[the study of a defect (r2SCAN+rVV10, against HSE06's band edges)] orthorhombic Ta₃O₇I [Cmcm], zirconium substitutional on tantalum: defect formation energy for a midgap Fermi level, minimized over the allowed atomic chemical potentials = 0.81 eV
[the study of a defect (r2SCAN, against HSE06's band edges)] tetragonal BeSiB₂As₄ [I-4], hydrogen interstitial: defect formation energy for a midgap Fermi level, minimized over the allowed atomic chemical potentials = 2.42 eV
[the study of a defect (r2SCAN, against HSE06's band edges)] monoclinic Sr₃LaZr₄AsO₁₁ [P2₁], hydrogen interstitial: defect formation energy for a midgap Fermi level, minimized over the allowed atomic chemical potentials = 1.09 eV
[the study of a defect (r2SCAN+rVV10, against HSE06's band edges)] orthorhombic ordered In₀.₂₅Al₀.₇₅Sb [Pmm2], hydrogen interstitial: defect formation energy for a midgap Fermi level, minimized over the allowed atomic chemical potentials = 1.33 eV
[the study of a defect (r2SCAN+rVV10, against HSE06's band edges, with one trapped carrier's self-interaction removed)] triclinic Tl₄SiCS₆ [P-1], boron substitutional on carbon: defect formation energy for a midgap Fermi level, minimized over the allowed atomic chemical potentials = -0.47 eV
[the study of a defect (r2SCAN+rVV10, against HSE06's band edges)] wurtzite copper monoiodide [P6₃mc], hydrogen interstitial: defect formation energy for a midgap Fermi level, minimized over the allowed atomic chemical potentials = 1.24 eV
[the study of a defect (r2SCAN, against HSE06's band edges)] trigonal Sc₂WO₆ [P321], chlorine interstitial: defect formation energy for a midgap Fermi level, minimized over the allowed atomic chemical potentials = 4.42 eV, chlorine interstitial defect formation energy relative to the pure element, with the Fermi level at midgap = 3.22 eV
[the study of a defect (r2SCAN, against HSE06's band edges)] antifluorite dipotassium selenide, arsenic substitutional on selenium: defect formation energy for a midgap Fermi level, minimized over the allowed atomic chemical potentials = 0.74 eV, E_peak of the acceptor emission = 1.77 eV, classical carrier capture barrier ΔE_b = 1.85 eV
[the study of a defect (r2SCAN+rVV10, against HSE06's band edges, with one trapped carrier's self-interaction removed)] trigonal SnSeS [P3m1], chlorine substitutional on sulfur: defect formation energy for a midgap Fermi level, minimized over the allowed atomic chemical potentials = 0.09 eV
[the study of a defect (r2SCAN+rVV10, against HSE06's band edges)] orthorhombic W₃SeS₅ [Cmc2₁], hydrogen interstitial: defect formation energy for a midgap Fermi level, minimized over the allowed atomic chemical potentials = 2.14 eV
[the study of a defect (r2SCAN, against HSE06's band edges, with one trapped carrier's self-interaction removed)] InGaO₃ II, zinc substitutional on gallium: defect formation energy for a midgap Fermi level, minimized over the allowed atomic chemical potentials = 1.68 eV
[the study of a defect (r2SCAN, against HSE06's band edges)] wurtzite beryllium selenide [P6₃mc], hydrogen interstitial: defect formation energy for a midgap Fermi level, minimized over the allowed atomic chemical potentials = 2.12 eV
[the study of a defect (r2SCAN, against HSE06's band edges)] Y4O4TeF2 [I4/mmm], interstitial H: defect formation energy for a midgap Fermi level, minimized over the allowed atomic chemical potentials = 1.50 eV
[the study of a defect (r2SCAN, against HSE06's band edges)] rhombohedral KNi₂AlO₆ [R-3], cobalt substitutional on nickel: defect formation energy for a midgap Fermi level, minimized over the allowed atomic chemical potentials = 0.68 eV
[the study of a defect (r2SCAN, against HSE06's band edges)] tetragonal ordered Mg₀.₅Zn₀.₅O [I4₁/amd], copper substitutional on magnesium: defect formation energy for a midgap Fermi level, minimized over the allowed atomic chemical potentials = 0.66 eV
[the study of a defect (r2SCAN, against HSE06's band edges)] cubic calcium indium oxide [Fd-3m], hydrogen interstitial: defect formation energy for a midgap Fermi level, minimized over the allowed atomic chemical potentials = 0.33 eV
[the study of a defect (r2SCAN, against HSE06's band edges)] monoclinic Ga₂Al₄O₉ [C2/m], potassium interstitial: defect formation energy for a midgap Fermi level, minimized over the allowed atomic chemical potentials = 7.25 eV
[the study of a defect (r2SCAN, against HSE06's band edges)] hexagonal CsWO₃F [P-6], cesium vacancy: defect formation energy for a midgap Fermi level, minimized over the allowed atomic chemical potentials = 0.51 eV
[the study of a defect (r2SCAN+rVV10, against HSE06's band edges)] orthorhombic Al₃AsP₂ [Cmc2₁], hydrogen interstitial: defect formation energy for a midgap Fermi level, minimized over the allowed atomic chemical potentials = 1.97 eV
[the study of a defect (r2SCAN+rVV10, against HSE06's band edges, with one trapped carrier's self-interaction removed)] K2PbSnBr2Cl4 [P1], S on Cl's site: defect formation energy for a midgap Fermi level, minimized over the allowed atomic chemical potentials = 0.18 eV
[the study of a defect (r2SCAN, against HSE06's band edges, with one trapped carrier's self-interaction removed)] tetragonal ordered Cd₀.₂₅Zn₀.₇₅S [I-42m], phosphorus substitutional on sulfur: defect formation energy for a midgap Fermi level, minimized over the allowed atomic chemical potentials = 0.91 eV
[the study of a defect (r2SCAN+rVV10, against HSE06's band edges)] orthorhombic ZnGaSnSb₃ [Imm2], aluminum substitutional on tin: defect formation energy for a midgap Fermi level, minimized over the allowed atomic chemical potentials = -0.20 eV
[the study of a defect (r2SCAN+rVV10, against HSE06's band edges)] Zn3RuI8 [P63mc], Li on Zn's site: defect formation energy for a midgap Fermi level, minimized over the allowed atomic chemical potentials = -0.53 eV
[the study of a defect (r2SCAN+rVV10, against HSE06's band edges)] ReSeS [P-1], interstitial H: defect formation energy for a midgap Fermi level, minimized over the allowed atomic chemical potentials = 1.92 eV
[the study of a defect (r2SCAN, against HSE06's band edges)] trigonal SrCa₂Sn₃Te₆ [P-3m1], hydrogen interstitial: defect formation energy for a midgap Fermi level, minimized over the allowed atomic chemical potentials = 1.41 eV
[the study of a defect (r2SCAN+rVV10, against HSE06's band edges, with one trapped carrier's self-interaction removed)] orthorhombic sodium metagallate [Pnma], sodium vacancy: defect formation energy for a midgap Fermi level, minimized over the allowed atomic chemical potentials = 1.36 eV
[the study of a defect (r2SCAN, against HSE06's band edges)] GaAl(BO3)2 [R-3], F on O's site: defect formation energy for a midgap Fermi level, minimized over the allowed atomic chemical potentials = 1.58 eV
[the study of a defect (r2SCAN, against HSE06's band edges)] orthorhombic CdSiN₂ [Pna2₁], carbon substitutional on nitrogen: defect formation energy for a midgap Fermi level, minimized over the allowed atomic chemical potentials = 3.64 eV
[the study of a defect (r2SCAN+rVV10, against HSE06's band edges)] rhombohedral Sn₂TeI₂ [R-3m], hydrogen interstitial: defect formation energy for a midgap Fermi level, minimized over the allowed atomic chemical potentials = 1.49 eV
[the study of a defect (r2SCAN+rVV10, against HSE06's band edges)] monoclinic Cs₂InGaTeS₃ [C2/c], antimony substitutional on tellurium: defect formation energy for a midgap Fermi level, minimized over the allowed atomic chemical potentials = 1.02 eV
[the study of a defect (r2SCAN+rVV10, against HSE06's band edges)] MgCd3Te4 [P-43m], interstitial H: defect formation energy for a midgap Fermi level, minimized over the allowed atomic chemical potentials = 2.07 eV
[the study of a defect (r2SCAN+rVV10, against HSE06's band edges)] tetragonal BaLa₂Te₄ [I-42d], tellurium vacancy: defect formation energy for a midgap Fermi level, minimized over the allowed atomic chemical potentials = 0.36 eV